At the r²SCAN level, Sr2Cu3Sn [R-3m] shows a resistivity times mean free path, ρλ (along c) of 11.26 10⁻¹⁶ Ω m². According to r²SCAN, NiHf₂La [P4/mmm] has a resistivity times mean free path, ρλ (along c) of 12.51 10⁻¹⁶ Ω m². According to r²SCAN, Hf2RuN3 [I4/mmm] has a resistivity times mean free path, ρλ (along c) of 73.55 10⁻¹⁶ Ω m². At the GGA-PBEsol level, MgHf [P4/nmm] (on the lattice of HfCd) shows a resistivity times mean free path, ρλ (along c) of 24.60 10⁻¹⁶ Ω m². According to r²SCAN, SnZr₂Ag [I4/mmm] (remark: doubtful) has a resistivity times mean free path, ρλ (along c) of 28.71 10⁻¹⁶ Ω m². According to r²SCAN, In₂ZnLaAl [I4mm] has a resistivity times mean free path, ρλ (along c) of 60.30 10⁻¹⁶ Ω m². According to r²SCAN, In₂AgNiPd [P3m1] (at 12 GPa) has a resistivity times mean free path, ρλ (along c) of 9.604 10⁻¹⁶ Ω m². At the r²SCAN level, BaPdGaSi2 [I4mm] shows a resistivity times mean free path, ρλ (along c) of 18.96 10⁻¹⁶ Ω m². At the r²SCAN level, Cu₃Ir [P-6m2] shows a resistivity times mean free path, ρλ (along c) of 11.25 10⁻¹⁶ Ω m². At the r²SCAN level, PdTaGe [P6₃mc] shows a resistivity times mean free path, ρλ (along c) of 11.78 10⁻¹⁶ Ω m². According to r²SCAN, Nb₂HfYGe₂ [P4mm] has a resistivity times mean free path, ρλ (along c) of 18.78 10⁻¹⁶ Ω m². According to GGA-PBEsol, InLi₂ [I4/mmm] (on the lattice of Mg2In) has a resistivity times mean free path, ρλ (along c) of 18.01 10⁻¹⁶ Ω m². According to r²SCAN, InZnSr₄ [P4/mmm] has a resistivity times mean free path, ρλ (along c) of 23.23 10⁻¹⁶ Ω m². At the GGA-PBEsol level, Cu₅Rh [P4/mmm] (on the lattice of AuCu5) shows a resistivity times mean free path, ρλ (along c) of 14.54 10⁻¹⁶ Ω m². According to GGA-PBEsol, Li₃Te₂ [P4mm] has a resistivity times mean free path, ρλ (along c) of 686.3 10⁻¹⁶ Ω m². At the GGA-PBEsol level, Zr₂HfC₂ [R-3m] (on the lattice of HfTi2C2) shows a resistivity times mean free path, ρλ (along c) of 22.62 10⁻¹⁶ Ω m². According to BEEF-vdW, HfY₂P₃ [P-3m1] has a resistivity times mean free path, ρλ (along c) of 38.70 10⁻¹⁶ Ω m². At the r²SCAN level, Al₅Ba [P6/mmm] (on the lattice of BaGa5) shows a resistivity times mean free path, ρλ (along c) of 30.12 10⁻¹⁶ Ω m². At the r²SCAN level, Nb₂TiCN₂ [P-3m1] shows a resistivity times mean free path, ρλ (along c) of 7.005 10⁻¹⁶ Ω m². At the r²SCAN level, SrAu3Ga2 [P6/mmm] shows a resistivity times mean free path, ρλ (along c) of 9.437 10⁻¹⁶ Ω m². At the r²SCAN level, MoW₂Ta₂ [I4mm] shows a resistivity times mean free path, ρλ (along c) of 11.61 10⁻¹⁶ Ω m². According to r²SCAN, RuIr₅ [P4/mmm] has a resistivity times mean free path, ρλ (along c) of 5.370 10⁻¹⁶ Ω m². According to GGA-PBEsol, SrPt₂SiAl [I-4m2] has a resistivity times mean free path, ρλ (along c) of 29.29 10⁻¹⁶ Ω m². At the GGA-PBEsol level, VZrHfN₂ [R3m] (on the lattice of HfZrNbN2) shows a resistivity times mean free path, ρλ (along c) of 8.995 10⁻¹⁶ Ω m².